Computed values

crystal  symmetry  case  method  remark  result
reaction Mo(N(CH3)2)3* → Mo(N(CH3)2)2* + N(CH3)2* on Mo/N-terminated β-Mo2N(001)  -  -  rev-vdW-DF2  this method puts whole depositions too far uphill  ΔrE for separately adsorbed species 0.08 eV
H-terminated Si(100)-(2×1), one H per dimer atom  -  etch step (*Si)SiF3 → *SiF + SiF2(g) (SiF2 leaving; once the site has reacted with 2 HF), A = 1.18 nm² per surface cell  transition-state theory on RPBE//r2SCAN+rVV10  r2SCAN+rVV10 missed its lab check on barriers  log10 of the rate constant for crossing the barrier (in s⁻¹) at 25 °C -18.6; log10 of the rate constant for crossing the barrier (in s⁻¹) at 250 °C -4.8; log10 of the rate constant for crossing the barrier (in s⁻¹) at 600 °C 2.6
aqueous half-reaction [RuF4(H2O)2] + e⁻ ⇌ [RuF4(H2O)2]⁻  -  -  PBE0-D3(BJ)/SMD//B3LYP-D4 with no outer waters and a literature proton hydration energy  the same calculation in ωB97M-V/SMD missed its lab check; the method's mean absolute error on like measurements is 0.38 V  standard redox potential (vs. SHE) 0.46 V
clean RuAl(110) surface  -  O atom (bonded to 2 H, and to Ru of the surface) of intact adsorbed H2O, adsorbate coverage of 1.00 per nm²  r2SCAN ΔSCF on r2SCAN+rVV10 geometries  not checked against measurements  O 1s CLS relative to O coordinated to 2 H in an isolated H2O molecule, with the pre-adsorption surface work function added -1.58 eV; initial-state O 1s CLS vs O bonded to 2 H in H2O(g), after adding Φ of the adsorbate-free surface 2.15 eV; core-hole relaxation component of the oxygen 1s binding energy shift relative to O bonded to 2 H in an isolated H2O molecule, vacuum-aligned by adding the work function of the adsorbate-free slab -3.73 eV
bare Ru(0001)  -  band of the Ru-B stretch of B bonded to two Cl and three Ru (mixed with the skeletal bend at B bonded to two Cl and three Ru; one mode per cell) at the reacting site after the step BCl3 → BCl2* + Cl*, 1.0 nm² cell  r2SCAN+rVV10  the product may have lower forms  average bond length for the stretching mode 2.186 angstrom; Cartesian interatomic force constant along the bond 4.1 eV/Å²; participation of the named motion in the band 57 %
NiSi (nickel monosilicide)  Pnma  MnP-type, b < a < c, uniaxial tension along [001], all other stress components relaxed  r²SCAN  -  stored elastic energy at 14% elongation 82.0 meV per atom; stored elastic energy at 15% elongation 92.3 meV per atom; stored elastic energy at 15.3% elongation 95.3 meV per atom; stored elastic energy at 15.6% elongation 98.3 meV per atom; stored elastic energy at 16.2% elongation 104.3 meV per atom; stored elastic energy at 17.5% elongation 106.5 meV per atom
gas-phase dissociative ionization e⁻ + SiCpCl → SiCl⁺ + Cp + 2 e⁻  -  -  CCSD(T)//ωB97X-D3(BJ)  not checked against measurements  thermochemical onset at 0 K 10.46 eV
gaseous CH2=CHCN  -  name: acrylonitrile  r2SCAN-D4//ωB97X-D3(BJ)  not checked against measurements; more diffuse functions might bind the anion more; the ion is at best metastable  first VDE of the corresponding monoanion 0.26 eV
octafluorocyclobutane adsorbed on bare α-quartz SiO2(0001), closed by siloxane bridges  -  0.70 intact molecules per nm²  r2SCAN+rVV10  -  deformation energy of the surface 0.00 eV; ΔE_def of the adsorbate 0.01 eV; interaction energy between the distorted adsorbate and distorted surface -0.35 eV; dispersion component of the adsorption energy from the nonlocal correlation functional -0.25 eV
HCHO adsorbed on the Si-terminated NiSi2(111) surface  -  -  r2SCAN+rVV10//rev-vdW-DF2  the same calculation in rev-vdW-DF2 missed its lab check  Ead (negative = bound) -1.62 eV; reaction energy to form it from the gases CH4, H2O and H2 0.99 eV
gas-phase dissociation HNEt2 → NHEt + C2H5  -  parent molecule: diethylamine  ωB97M-V//ωB97X-D3(BJ)  not checked against measurements  bond cleavage energy at 0 K 3.44 eV
two-atom system of uncharged Mg and Hg in free space  -  lowest-energy electronic solution found, vs. two non-interacting atoms  scalar-relativistic r2SCAN  not checked against measurements  interaction energy at a separation of 0.25 Å 9082.9 eV; interaction energy at a separation of 0.3 Å 5829.0 eV; interaction energy at a separation of 0.35 Å 3932.9 eV; interaction energy at a separation of 0.4 Å 2753.2 eV; interaction energy at a separation of 0.45 Å 1972.0 eV; interaction energy at a separation of 0.5 Å 1436.0 eV